[PET-OMat-S (machine-learned potential)] LaSn2Ge2 (space group P-3m1): formation enthalpy = -0.32 eV/atom
[Stillinger-Weber (force field)] wurtzite ZnS (space group P63mc), -1% uniaxial strain along [11-20]: strain energy per atom = 0.421 meV per atom, stress along the uniaxial loading direction (positive for tension) = -0.685 GPa